DFT (r2SCAN) run on tetragonal Cu4Nb5Si4 [I4/m] finished: G = 108 GPa, Young's modulus of elasticity = 274 GPa
DFT (r2SCAN) run on orthorhombic Sn3Ti2 [Cmce] finished: G = 52 GPa, Young's modulus of elasticity = 132 GPa
DFT (r2SCAN) run on orthorhombic Ba2Na3Si2 [Cmmm] finished: G = 10 GPa, Young's modulus of elasticity = 25 GPa
r2SCAN+rVV10 run on cubic RhTe2 [Pa-3] finished: G = 58 GPa, Young's modulus of elasticity = 147 GPa
DFT (r2SCAN) run on rhombohedral Ca4Se3 [R-3m] finished: G = 24 GPa, Young's modulus of elasticity = 61 GPa
DFT (r2SCAN) run on monoclinic W2InLiO8 [C2/c] finished: G = 52 GPa, Young's modulus of elasticity = 133 GPa
r2SCAN+rVV10 run on orthorhombic Ga3Zr2 [Fdd2] finished: G = 78 GPa, Young's modulus of elasticity = 193 GPa
DFT (r2SCAN) run on monoclinic In2ZnGd [C2/m] finished: G = 33 GPa, Young's modulus of elasticity = 85 GPa